First-principles data

With r2SCAN+D3(BJ), we obtain for the neutral point defect Cs_{Rb} in CsRbK2OI2 (space group I4mm) (35-atom simulation cell, with respect to the elemental phases) a ΔEf of -0.10 eV. Calculations on the neutral point defect Vac_{C} (site 2 of 4) in Hf2Zr5C7 (hafnium zirconium carbide) (space group R-3m) (42-atom simulation cell, with respect to the elemental phases) with GGA-PBEsol yield a ΔEf of 0.92 eV. With r²SCAN, we obtain for a neutral Ge interstitial in Sc4GeCBi (space group P21/m) (28-atom cell, from the pure elements) a ΔEf of 0.71 eV. With OFR2, we obtain for a neutral Sn vacancy in Pt9AlSn2 (space group P4/mmm) (24-atom cell, from the pure elements) (remark: doubtful: it includes the strain energy of another functional's geometry) a ΔEf of 2.81 eV. Calculations on the neutral point defect Vac_{Ge} (next to 4 Sn) in Sn2SiGe3 (space group I-4m2) (30-atom simulation cell, with respect to the elemental phases) with GGA-PBEsol yield a ΔEf of 1.07 eV. Calculations on the neutral point defect Vac_{Au} in Ba2AuO2I (space group R-3m) (24-atom simulation cell, with respect to the elemental phases) with r2SCAN+rVV10 (remark: doubtful: it includes the strain energy of another functional's geometry) yield a ΔEf of 2.30 eV. With HSE, we obtain for a neutral Sr vacancy in Sr2IrCu3Ga4 (space group P-4m2) (30-atom cell, from the pure elements) (remark: doubtful: it includes the strain energy of another functional's geometry) a ΔEf of 3.22 eV. Calculations on a neutral Au-on-Ag antisite (next to 4 Ag, 6 Au and 2 Sn) in Au5Ag6Sn (space group Immm) (36-atom cell, from the pure elements) with PET-OMat-S (machine-learned potential) yield a ΔEf of 0.01 eV.